Calculated properties

Formula	Space group	System	Method	Remark	Surface energy γ [J/m^2]
Ag3Br2Cl2	P-1	(110) surface, 9.2 Å film	vdW-DF2	-	0.30
rhombohedral ThNF	R-3m	(10-10)-oriented surface, 5.7-Å-thick slab	PET-MAD-S 1.6 (machine-learned potential)	-	1.38
monoclinic Pd2Au2Ag3	C2/m	(110)-oriented surface, 7.3-Å-thick slab	SCAN+rVV10	doubtful: it includes the strain energy of another functional's geometry	1.67
trigonal MgHf2Ni4Al	P-3m1	(10-10)-oriented surface, 10.7-Å-thick slab	DFT-PBEsol	-	2.50